When the half-Heusler yttrium palladium bismuthide (1 1 1) surface (outermost layer Bi, subsurface Pd and, on the other side, outermost layer Y, subsurface Pd) is calculated with r2SCAN, the avg. surface energy γ_s is 1.43 J m⁻² and the mean tensile surface stress averaged over in-plane directions is 0.8 N/m.

We ran r2SCAN on the orthorhombic Sc2NiCuGa4 (0 0 1) surface (Amm2, No. 38) (outermost layer Sc, subsurface 2 Ga and Ni and, on the other side, outermost layer Sc, subsurface 2 Ga and Cu) and found that its avg. surface energy γ_s is 1.37 J m⁻² and its mean tensile surface stress averaged over in-plane directions is 0.6 N/m.

When the (011) surface of NbFeGe (Amm2) (ending in half a plane of Fe over Ge and, on the other side, ending in half a plane of Fe over NbFeGe) is calculated with r2SCAN, the avg. surface energy γ_s is 2.23 J m⁻² and the mean tensile surface stress averaged over in-plane directions is 1.7 N/m.

When the monoclinic SrFeTeO6 (1 1 1) surface (C2, No. 5) (outermost layer 2 O, subsurface Fe and, on the other side, outermost layer 2 O, subsurface Te) is calculated with r2SCAN, the avg. surface energy γ_s is 0.81 J m⁻² and the mean tensile surface stress averaged over in-plane directions is 1.1 N/m.

When the chalcopyrite CuBSe2 (1 0 1) surface (I-42d, No. 122) (outermost layer Cu, subsurface Se and, on the other side, outermost layer Se, subsurface B) is calculated with r2SCAN, the avg. surface energy γ_s is 0.48 J m⁻², the unoccupied surface-state position below the conduction band edge is 0.32 eV and the mean tensile surface stress averaged over in-plane directions is -0.2 N/m.

When the monoclinic Cu2CdGeTeSe3 (1 1 0) surface (Cm, No. 8) (outermost layer half a plane of Cd, subsurface Te and, on the other side, outermost layer half a plane of Cd, subsurface Se) is calculated with r2SCAN+rVV10, the avg. surface energy γ_s is 0.59 J m⁻² and the mean tensile surface stress averaged over in-plane directions is 0.0 N/m.

When the Heusler DyPd2Sn (1 0 0) surface (outermost layer 2 Pd, subsurface DySn and, on the other side, outermost layer DySn, subsurface 2 Pd) is calculated with r2SCAN, the avg. surface energy γ_s is 1.28 J m⁻² and the mean tensile surface stress averaged over in-plane directions is 1.5 N/m.

We ran r2SCAN on the orthorhombic BaMg4Zn (1 0 0) surface (Pmma, No. 51) (outermost layer BaMgZn, subsurface Mg and, on the other side, outermost layer Mg, subsurface Mg and Mg) and found that its avg. surface energy γ_s is 0.76 J m⁻² and its mean tensile surface stress averaged over in-plane directions is 0.3 N/m.

We ran r2SCAN on the orthorhombic V3GeC (0 1 0) surface (Cmcm, No. 63) (outermost layer half a plane of Ge, subsurface Ge and, on the other side, outermost layer half a plane of Ge, subsurface 2 V) and found that its avg. surface energy γ_s is 2.37 J m⁻² and its mean tensile surface stress averaged over in-plane directions is 2.7 N/m.

We ran r2SCAN on the (110) surface of ScZr9O20 (P1) (ending in 5 O over ScZr4 and, on the other side, ending in 5 O over 5 Zr) and found that its avg. surface energy γ_s is 1.14 J m⁻² and its mean tensile surface stress averaged over in-plane directions is 0.8 N/m.

We ran r2SCAN on the monoclinic Ca2Pd2In (1 1 0) surface (C2/c, No. 15) (outermost layer Pd, subsurface Ca and, on the other side, outermost layer 2 Ca, subsurface Pd) and found that its avg. surface energy γ_s is 0.98 J m⁻² and its mean tensile surface stress averaged over in-plane directions is 0.6 N/m.

We ran r2SCAN on the (001) surface of Sc2Mg2Ag2AuZn (P-4m2) (ending in AgZn over ScMg and, on the other side, ending in ScMg over AgAu) and found that its avg. surface energy γ_s is 1.36 J m⁻² and its mean tensile surface stress averaged over in-plane directions is 1.2 N/m.

When the (10-11) surface of SrCa3Al8 (R3m) (ending in Ca over 3 Al, Ca, Al and Ca and, on the other side, ending in Al over Sr) is calculated with r2SCAN, the avg. surface energy γ_s is 0.91 J m⁻² and the mean tensile surface stress averaged over in-plane directions is 0.8 N/m.

When the tetragonal CaCu2O4 (2 1 1) surface (I41/a, No. 88) (outermost layer Cu, subsurface O and, on the other side, outermost layer O, subsurface CaO) is calculated with r2SCAN, the avg. surface energy γ_s is 1.42 J m⁻² and the mean tensile surface stress averaged over in-plane directions is 1.0 N/m.

We ran r2SCAN on the orthorhombic V12CoAl3 (0 1 0) surface (Pmmm, No. 47) (outermost layer V, subsurface V4Al2 and, on the other side, outermost layer V, subsurface V4CoAl) and found that its avg. surface energy γ_s is 2.46 J m⁻² and its mean tensile surface stress averaged over in-plane directions is 1.6 N/m.

We ran r2SCAN+U on the huntite-type lanthanum ferroborate (11-23) surface (outermost layer O, subsurface 2 O and LaO and, on the other side, outermost layer 3 O, subsurface B) and found that its avg. surface energy γ_s is 1.01 J m⁻², its filled surface-state position with respect to the VB maximum is 0.56 eV, its unoccupied surface-state position below the conduction band edge is 0.59 eV and its mean tensile surface stress averaged over in-plane directions is 1.1 N/m.